First-principles data

With LAK on r2SCAN geometries, we obtain for a Zn atom (bonded to 4 O; 3.49 Å from the defect) at interstitial H (charge +1; as a hydroxyl; nearest metals Ga at 2.5 Å, In at 2.8 Å, In at 2.9 Å, In at 3.0 Å and In at 3.0 Å) in amorphous InGaZnO4 of low density (4.75 g/cm³) (remark: such values missed their lab check; a learned potential made the glass; includes a lasting rearrangement of the glass) a quadrupole coupling C_Q of ⁶⁷Zn of 17.0 MHz. With LAK on r2SCAN geometries, we obtain for a Zn atom (bonded to 4 O; 3.30 Å from the defect) at an O vacancy (charge 0; the missing O was bonded to 2 In and 3 Zn; nearest metals Zn at 2.0 Å, In at 2.0 Å, Zn at 2.1 Å, In at 2.2 Å and Zn at 2.5 Å) in amorphous indium zinc oxide with an atomic In:Zn ratio of 1:2 (remark: such values missed their lab check; a learned potential made the glass; it may ionize in a larger cell) a quadrupole coupling C_Q of ⁶⁷Zn of -22.0 MHz. Calculations on a Zn atom (bonded to 4 O at 1.95 to 2.01 Å) in amorphous multicomponent oxide with In, Ga and Zn cations in a mole ratio of 1:3:6 (quenched structure 1, no defects) with r2SCAN with semicore states (remark: such values missed their lab check; a learned potential made the glass) yield a quadrupole coupling C_Q of ⁶⁷Zn of 15.6 MHz. With HSE06 on r2SCAN geometries, we obtain for a Zn atom (bonded to 4 O at 1.96 to 2.00 Å) in amorphous multicomponent oxide with In, Ga and Zn cations in a mole ratio of 1:1:2 (quenched structure 3, no defects) (remark: such values missed their lab check; a learned potential made the glass) a quadrupole coupling C_Q of ⁶⁷Zn of -16.5 MHz. Calculations on a Zn atom (with a share of the trapped electrons; neighbours O at 1.96 and 2.01 Å; nearest metal Zn at 2.53 Å; 1.6 Å from the defect) at an O vacancy (charge 0; the missing O was bonded to 4 Zn; nearest metals Zn at 1.5 Å, Zn at 1.6 Å, Zn at 2.3 Å, Zn at 2.4 Å and Zn at 3.6 Å) in amorphous gallium zinc oxide with an atomic Ga:Zn ratio of 1:5 with r²SCAN (remark: such values missed their lab check; a learned potential made the glass) yield a quadrupole coupling C_Q of ⁶⁷Zn of 40.0 MHz and a field-gradient asymmetry η of 0.67. With r²SCAN, we obtain for a Zn atom (bonded to 4 O at 1.92 to 2.02 Å) in amorphous multicomponent oxide with In, Ga and Zn cations in a mole ratio of 1:3:2 (quenched structure 3, no defects) (remark: such values missed their lab check; a learned potential made the glass; the sign means little, as η is near 1) a quadrupole coupling C_Q of ⁶⁷Zn of -14.1 MHz and a field-gradient asymmetry η of 0.97. With HSE06 on r2SCAN geometries, we obtain for a Zn atom (bonded to 4 O; 2.64 Å from the defect) at an O vacancy (charge +2; the missing O was bonded to 4 Zn; nearest metals Zn at 2.4 Å, Zn at 2.5 Å, Zn at 2.6 Å, Zn at 2.6 Å and Zn at 3.3 Å) in amorphous indium zinc oxide with an atomic In:Zn ratio of 1:3 (remark: such values missed their lab check; a learned potential made the glass; includes a lasting rearrangement of the glass; the sign means little, as η is near 1) a quadrupole coupling C_Q of ⁶⁷Zn of -23.8 MHz. With LAK on r2SCAN geometries, we obtain for a Zn atom (bonded to 5 O; 2.60 Å from the defect) at interstitial H (charge +1; as a hydroxyl; nearest metals Ga at 2.3 Å, Zn at 2.6 Å, Ga at 2.9 Å, In at 3.1 Å and Ga at 3.2 Å) in amorphous multicomponent oxide with In, Ga and Zn cations in a mole ratio of 2:2:1 (remark: such values missed their lab check; a learned potential made the glass; includes a lasting rearrangement of the glass) a quadrupole coupling C_Q of ⁶⁷Zn of 8.9 MHz.